Task: estimate the HSE06 on r2SCAN+rVV10 geometries result for monolayer CuBiP2Se6 in the CuInP2S6 structure (in a form with no polar shift, on the polar form's lattice) (remark: not checked against measurements).
Answer: energy relative to the polar phase 85.96 meV per 10-atom cell

Q: What does r2SCAN give for monolayer AgSbP2S6 in the CuInP2S6 structure (in a form with no polar shift, on its own relaxed lattice) (remark: not checked against measurements; it has no polar well)?
A: The energy relative to the polar phase is -0.02 meV per 10-atom cell.